First-principles data

## MgHfGa6 (P4/mmm)
N12 results
density of states within about 0.2 eV of the Fermi level: 0.349 states/eV per atom